First-principles data

VF3 (space group R-3c) by optB88-vdW//rev-vdW-DF2 (remark: not checked against measurements; open d shells are described poorly without a U) → enthalpy of formation at 298 K from solid V and F₂ gas at 1 bar (harmonic approximation) -3.056 eV/atom
regular Al-O bond near the interface of Al2O3 on As-terminated In0.5Ga0.5As(001), 1.0 Å into the amorphous Al2O3 from interface 1, the upper As-terminated (001) face of In0.5Ga0.5As against Al2O3, total charge 0, reaction: Al-O + H2O → Al-OH + H-O by HSE06 + transition-state theory with a kT/h prefactor (remark: one path at one site in one model; the bonds that change differ from those named; the reactants have a lower arrangement; not checked against measurements) → log10 k_f (k_f in s⁻¹, ZPE-corrected) at 125 °C 1.8, log10 k_f (k_f in s⁻¹, ZPE-corrected) at 400 °C 6.6
isolated neutral Ni–Pb atom pair, pair energy minus the sum of the isolated-atom energies, lowest state found by scalar-relativistic ωB97M-V (remark: not checked against measurements; lacks spin-orbit coupling, which matters here) → interatomic potential energy U(r) at r = 1.6 Å 11.91 eV, interatomic potential energy U(r) at r = 1.8 Å 3.473 eV, interatomic potential energy U(r) at r = 2 Å 0.142 eV, interatomic potential energy U(r) at r = 2.2 Å -1.256 eV
silicon (100) surface, 2×1 dimer reconstruction, with one hydrogen atom on each dimer atom, BCl3 adsorbed, supercell area of 1.18 nm² by r2SCAN+rVV10 → change in the surface-normal dipole moment per cell on adsorption, positive if its positive end is on the vacuum side -0.01 e Å, ΔE_ZPE of adsorption 0.01 eV, entropy of adsorption in the harmonic approximation at 250 °C and 1 bar -138 J/(mol K)
LaNi2AsN (space group Cmcm), r2SCAN structure, axes a < c < b by HSE06 + Boltzmann transport with a constant mean free path (remark: the same calculation in r2SCAN missed its lab check) → apparent carrier density 1/(e·abs(⟨R_H⟩)) at 295 K 2.03 ×10²² cm⁻³, μ_Hall/ℓ (T = 295 K, MFP ℓ in nm) 1.90 cm²/Vs
the gas-phase dissociative ionization e⁻ + Ni(CO)3(NMe3) → Ni(CO)3⁺ + NMe3 + 2 e⁻ by ωB97M-V//ωB97X-D3(BJ) (remark: not checked against measurements; far from the other functionals; the double hybrid and the other functionals disagree) → thermodynamic threshold (T = 0 K) 8.25 eV
non-crystalline In–Ga–Zn oxide with [In]:[Ga]:[Zn] = 2:1:1, In atom (neighbours O at 2.19, 2.20, 2.21, 2.21, 2.23 and 2.29 Å; nearest metal Zn at 3.25 Å; 3.28 Å from the defect) at interstitial H (charge 0; as H on metal; nearest metals Zn at 1.8 Å, Zn at 1.9 Å, In at 2.0 Å, Zn at 2.4 Å and Ga at 3.2 Å) by LAK on r2SCAN geometries (remark: a learned potential made the glass; this form is never the stable one in HSE06) → N_s↑ − N_s↓ in the atom's PAW sphere -0.002 electrons, p component of the local spin magnetization in the PAW sphere -0.002 electrons, d-orbital spin population in the atom's PAW sphere 0.001 electrons
clean hexagonal La₂O₃(0001), C atom (in C2H3O2; bonded to 2 O and C, and to La of the surface) of reacted acetic acid (split into C2H3O2 (on La) and H (on O)), θ = 0.83 nm⁻² by HSE06 ΔSCF on r2SCAN+rVV10 geometries (remark: its lab check passed, but had no case like this; other products may be lower; a little less sure, as it converged slowly) → C 1s BE (vs. E_vac of the adsorbate-free surface, one-point calibration to experiment) 293.48 eV